V<sub>6</sub>SnGe [Pm-3], neutral Ge vacancy (Vac<sub>Ge</sub>), 32-atom cell / r2SCAN+rVV10 / density of states within about 0.4 eV of the Fermi energy: 1.173 states/eV per atom
Ba2PdCu3Sb4 [P-4m2], neutral Ba vacancy, 30-atom cell / r²SCAN / density of states within about 0.4 eV of the Fermi energy: 0.428 states/eV per atom
CaPt2AlSi [P4/nmm], (100) surface, 12.4 Å film / HSE06 / E<sub>vac</sub> − E<sub>F</sub>: 3.94 eV
Ni<sub>2</sub>CuIn [I-4m2], neutral Ni vacancy (V<sub>Ni</sub>) (site 2 of 2), 32-atom cell / PBEsol+DMFT / largest screened d-shell local moment in the paramagnetic phase: 0.168 Bohr magnetons / maximum instantaneous local moment of a d shell: 0.979 Bohr magnetons